First-principles data

formula, functional, remark, AF thermal conductivity at 100 K [W/(m K)], AF thermal conductivity at 150 K [W/(m K)], AF thermal conductivity at 200 K [W/(m K)], AF thermal conductivity at 250 K [W/(m K)], AF thermal conductivity at 400 K [W/(m K)], AF thermal conductivity at 500 K [W/(m K)]
amorphous SbSeS (atomic ratio Sb:Se:S = 29:33:38), r²SCAN+rVV10, this method failed its lab check; its conductivities tend to be low, 0.128, 0.136, 0.140, 0.142, 0.144, 0.145